We ran DFT (r2SCAN) on YCuOS (Pmm2) (+0.8% (001) biaxial strain) and found that its energy relative to the unstrained cell is 1.210 meV/atom and its mean in-plane stress, positive in tension is 1.558 GPa.
We ran DFT (PBEsol) on rocksalt zinc oxide (-3% (110) biaxial strain) and found that its energy relative to the unstrained cell is 17.84 meV/atom and its mean in-plane stress, positive in tension is -9.228 GPa.
We ran DFT-LDA on MgZnSi₂O₆ (Cm) ((100)-plane biaxial strain: +1.5%, cell clamped out of plane) and found that its energy relative to the unstrained cell is 6.197 meV/atom and its mean in-plane stress, positive in tension is 6.542 GPa.
We ran DFT (PBE) on AgAlMo2O8 (P2) (-4.5% biaxial strain in the (001) plane) and found that its energy relative to the unstrained cell is 31.10 meV/atom and its mean in-plane stress, positive in tension is -10.22 GPa.
We ran SevenNet-0 (machine-learned potential) on iron (Fe) (I4/mmm) (+1.12% [110]/[001] shear strain) (remark: doubtful) and found that its energy relative to the unstrained cell is 0.590 meV/atom and its shear stress is 1.574 GPa.
When a sheet of BSb (+1.2% biaxial strain in its plane) is calculated with PET-MAD-S 1.6 (machine-learned potential), the energy relative to the unstrained cell is 7.092 meV/atom and the mean in-plane stress, positive in tension is 1.539 N/m.
We ran PET-MAD-S 1.6 (machine-learned potential) on CuRu2P2I2 (F-43m) (+0.5% uniaxial strain along [111]) and found that its energy relative to the unstrained cell is 0.153 meV/atom and its uniaxial stress, positive in tension is 0.542 GPa.
We ran DFT (PBEsol) on AlSc₄N₅ (I4/m) (uniaxial strain ∥ [001]: +1.5%, transverse dimensions constant) and found that its energy relative to the unstrained cell is 2.717 meV/atom and its uniaxial stress, positive in tension is 5.578 GPa.
We ran revPBE on BiAlO₃ (R3m) (+2.4% (0001) biaxial strain) and found that its energy relative to the unstrained cell is 12.94 meV/atom and its mean in-plane stress, positive in tension is 6.936 GPa.
We ran DFT-LDA on Ge₂SSe (Pm) (+3% (001) biaxial strain) and found that its energy relative to the unstrained cell is 11.58 meV/atom and its mean in-plane stress, positive in tension is 2.786 GPa.
When Li₂ZrTeO₆ (R3) (-1.6% (0001) biaxial strain) is calculated with SevenNet-0 (machine-learned potential), the energy relative to the unstrained cell is 3.639 meV/atom and the mean in-plane stress, positive in tension is -3.326 GPa.
When α-cesium lead bromide (+1.6% [111] uniaxial strain) is calculated with MACE-MPA-0 (machine-learned potential), the energy relative to the unstrained cell is 0.407 meV/atom and the uniaxial stress, positive in tension is 0.186 GPa.
When In₃P₂As (P3m1) (-1% (0001) biaxial strain) is calculated with DFT (PBEsol), the energy relative to the unstrained cell is 2.223 meV/atom and the mean in-plane stress, positive in tension is -1.353 GPa.
We ran CHGNet 0.3.0 (machine-learned potential) on AlB₇N₈ (Cm) (+3% (001) biaxial strain) and found that its energy relative to the unstrained cell is 19.96 meV/atom and its mean in-plane stress, positive in tension is 16.29 GPa.
When B₃PAs₂ (Imm2) (+1.6% (100) biaxial strain) is calculated with DFT (r2SCAN), the energy relative to the unstrained cell is 7.973 meV/atom and the mean in-plane stress, positive in tension is 6.035 GPa.
When Pb₆S₃SeTe₂ (C2/m) (uniaxial strain ∥ [100]: +1.6%, transverse dimensions constant) is calculated with DFT (PBE), the energy relative to the unstrained cell is 1.658 meV/atom and the uniaxial stress, positive in tension is 1.090 GPa.